First-principles data

* fluorinated rutile TiO₂(110) surface (5.2 terminal F/nm², 5.2 bridging F/nm²), surface Ti atom (bonded to 4 O and 2 F; 1.9 Å below the surface's top heavy atom; one of 6 alike): PBEsol ΔSCF on r2SCAN+rVV10 geometries (remark: its lab check passed, but had no case like this; one of several forms of this termination; the surface is metastable, as it has a lower form; its calibration, in a metal, may not carry over; less sure, as electrons probably drifted into a level that the hole pulls down; functionals disagree widely; less sure for a transition metal in a compound) Ti 2p3/2 core-electron binding energy (CEBE) relative to vacuum after calibration to a single measured line 465.12 eV
* amorphous gallium zinc oxide with an atomic Ga:Zn ratio of 1:1, O atom (neighbours Ga at 1.86 Å (which has 4 O), Ga at 1.88 Å (4 O), Ga at 1.92 Å (3 O); 3.09 Å from the defect) at an O vacancy (charge +1; the missing O was bonded to 2 Ga and 1 Zn; nearest metals Ga at 1.8 Å, Zn at 2.2 Å, Ga at 2.9 Å, Zn at 2.9 Å and Ga at 3.2 Å): DFT-r2SCAN (remark: not checked against measurements; a learned potential made the glass; this form is never the stable one in HSE06) isotropic ¹⁷O hyperfine constant a_iso -51.1 MHz, principal ¹⁷O HFCC (smallest in magnitude) -43.6 MHz, principal ¹⁷O HFCC (middle in magnitude) -43.9 MHz, ¹⁷O hyperfine coupling A_zz (largest-magnitude principal value) -65.7 MHz
* N₂ interstitial in amorphous In₂O₃, net charge 0, intact N₂ molecule, not metal-bound at either N: DFT-r2SCAN (remark: a learned potential made the glass) bond length d(N-N) 1.094 Å, wavenumber of the highest harmonic normal mode of the defect in a frozen host 2380 cm⁻¹, average partial charge of that nitrogen from Bader analysis -0.07 e
* Sc3TlC (Pm-3m), r2SCAN structure: LAK + Boltzmann transport with a constant relaxation time (remark: the same calculation in r2SCAN missed its lab check on Hall coefficients for a constant mean free path; its Fermi surface is small, so slight doping could change this greatly) 295 K ordinary Hall coeff. (low field, − for electrons, + for holes) -123 ×10⁻¹⁰ m³/C